Calculated properties

r2SCAN gives Ca3CoC4 (C2/m) (+1% biaxial strain in the (100) plane) a lattice parameter a of 15.07 Å, a cell parameter along the b axis of 3.623 Å, a lattice parameter c of 4.658 Å, a mass density of 3.058 g/cc, an average distance from each atom to its closest neighbor of 1.835 Å and a d$_{min}$(Co–first shell) of 1.801 Å.
PBEsol gives monoclinic Pb$_{5}$Si$_{3}$ (Cm, #8) a mean density of states in a window of roughly ±0.2 eV centred on E$_{F}$ of 0.172 states/eV per atom.
LDA predicts that LaScCu2 (P4/mmm) (remark: doubtful: it includes the strain energy of another functional's geometry) has a ΔH$_{f}$ of -0.16 eV atom⁻¹.
r2SCAN predicts that orthorhombic LaZnGa (Imm2, #44) (remark: doubtful) has an electron-phonon mass enhancement parameter λ of 0.250 and an electronic mean free path at T = 300 K of 7.953 nm.